First-principles data

Q: What does DFT (r2SCAN) give for Ca₂Cu₄MgSi₃ [#115]?
A: The mean net atomic charge of Ca from Bader analysis is 1.39 e, the mean net atomic charge of Mg from Bader analysis is 1.51 e, the mean net atomic charge of Cu from Bader analysis is -0.65 e and the mean net atomic charge of Si from Bader analysis is -0.56 e.

Q: What does r2SCAN+U give for Na2CuCoF6 [P21/c]?
A: The mean net atomic charge of Na from Bader analysis is 0.91 e, the mean net atomic charge of Cu from Bader analysis is 1.41 e, the mean net atomic charge of Co from Bader analysis is 1.54 e and the mean net atomic charge of F from Bader analysis is -0.79 e.